Q: What does HSE06 give for monoclinic Zn2Mg3O5 [No. 12] (+0.75% biaxial strain in the (010) plane)?
A: The lowest zone-centre optic mode frequency (negative when imaginary) is 137.1 1/cm.

Task: estimate the PBEsol result for IrPdO4 [Cmmm] (+0.75% biaxial strain in the (001) plane).
Answer: lowest zone-centre optic mode frequency (negative when imaginary) -126.8 1/cm

Q: What does r²SCAN give for Cu3Au-type Ir3Ti (+2% biaxial strain in the (111) plane)?
A: The lowest zone-centre optic mode frequency (negative when imaginary) is 111.7 1/cm.

Task: estimate the r²SCAN result for tetragonal CdAg2GeS4 [No. 82].
Answer: lowest zone-centre optic mode frequency (negative when imaginary) 25.40 1/cm